First-principles data

compound	symmetry	case	functional	volume [Å³/atom]
In₅Ga₂As₃Sb₄	R3m, No. 160	-	AM05	30.9
Ag₆InSn	Fm-3m, No. 225	-	PET-OMat-S (machine-learned potential)	19.2
LiCuGa₂Se₄	I-4, No. 82	-	HSEsol	21.9
Cs₂SrRuO₆	Fm-3m, No. 225	-	hybrid DFT (HSE06)	16.7
PdAuZn	Cm	-	DFT (PBEsol)	15.0
Mg₂AuRh	P4/mmm, No. 123	-	mBEEF	15.5
BaAuGa₃	I4mm, No. 107	-	hybrid DFT (HSE06)	22.8
LaPtSi	I4₁md, No. 109	(001) plane strained biaxially by -1.5%	HSE12	21.7
Mg₆SeS₅	P-62m, No. 189	-	DFT (PBEsol)	18.0
RbCuS	I4/mmm, No. 139	initial symmetry I4/mmm	DFT (r2SCAN)	32.8
ordered Cs₀.₅Rb₁.₅FeO₂	Amm2, No. 38	-	DFT (PBEsol)	23.1
RuNi₂Cu	P-6m2, No. 187	-	r2SCAN+rVV10	11.5